With DFT-r2SCAN, we obtain for AgBi$_2$CuO$_2$S$_2$ (P-4m2) (remark: has imaginary modes) a frequency of the most unstable phonon mode of -96 cm⁻¹, a max. phonon frequency of 514 cm⁻¹ and a highest zone-center longitudinal optical phonon frequency of 513 cm⁻¹.
With r²SCAN+rVV10, we obtain for Sn$_5$Se$_5$S (C2/m) (remark: has imaginary modes) a frequency of the most unstable phonon mode of -77 cm⁻¹ and a max. phonon frequency of 191 cm⁻¹.
Calculations on BaTiV2O8 (P-3m1) with DFT-r2SCAN (remark: has imaginary modes) yield a frequency of the most unstable phonon mode of -35 cm⁻¹ and a max. phonon frequency of 1018 cm⁻¹.
Calculations on low-temperature orthorhombic La$_2$NiO$_4$ with r²SCAN+U (remark: has imaginary modes) yield a frequency of the most unstable phonon mode of -40 cm⁻¹ and a max. phonon frequency of 691 cm⁻¹.
With DFT-r2SCAN, we obtain for CaMn2P2 (I4/mmm) (remark: has imaginary modes) a frequency of the most unstable phonon mode of -14 cm⁻¹.
Calculations on TaMo2O6 (P42nm) with r²SCAN+U (remark: has imaginary modes) yield a frequency of the most unstable phonon mode of -207 cm⁻¹ and a max. phonon frequency of 808 cm⁻¹.
Calculations on CaV$_4$O$_8$ (Cm) with r²SCAN+U (remark: has imaginary modes) yield a frequency of the most unstable phonon mode of -33 cm⁻¹, a max. phonon frequency of 729 cm⁻¹ and a highest zone-center longitudinal optical phonon frequency of 722 cm⁻¹.
Calculations on Heusler Pd$_2$MnSb with DFT-r2SCAN (remark: has imaginary modes) yield a frequency of the most unstable phonon mode of -14 cm⁻¹ and a max. phonon frequency of 178 cm⁻¹.
Calculations on AuSb$_2$S$_2$ (P2$_1$/m) with r²SCAN+rVV10 (remark: has imaginary modes) yield a frequency of the most unstable phonon mode of -42 cm⁻¹ and a max. phonon frequency of 341 cm⁻¹.
With DFT-r2SCAN, we obtain for silver(I) carbonate (C2/c) (remark: has imaginary modes) a frequency of the most unstable phonon mode of -27 cm⁻¹, a max. phonon frequency of 1512 cm⁻¹ and a highest zone-center longitudinal optical phonon frequency of 1512 cm⁻¹.
With r²SCAN+U, we obtain for BaCoSbO5 (C2/c) (remark: has imaginary modes) a frequency of the most unstable phonon mode of -15 cm⁻¹, a max. phonon frequency of 801 cm⁻¹ and a highest zone-center longitudinal optical phonon frequency of 797 cm⁻¹.
Calculations on Zn$_2$SnF$_6$ (P-31m) with DFT-r2SCAN (remark: has imaginary modes) yield a frequency of the most unstable phonon mode of -32 cm⁻¹, a max. phonon frequency of 441 cm⁻¹ and a highest zone-center longitudinal optical phonon frequency of 440 cm⁻¹.